DFT results

Pb6Sn4Se3STe6 in C2 / GGA-PBE (remark: doubtful: it includes the strain energy of another functional's geometry) / energy of mixing from Pb3Sn2Se2Te3 and Pb3Sn2S2Te3 in the Imm2 structure: 0.432 meV/atom